{"formula": "SnGe2C3Si2", "sg": "P1", "case": "+2.4% biaxial strain in the (001) plane, other dimensions held", "xc": "r²SCAN", "strain energy [meV/atom]": 16.20, "average of the two in-plane principal stresses (tension taken as positive) [GPa]": 7.303}